Crystal & Symmetry & Method & Softest optical mode frequency at q = 0 (negative if unstable) [cm⁻¹] \\
\hline
InSbS2 & P-6m2 & DFT-PBEsol & -40.30 \\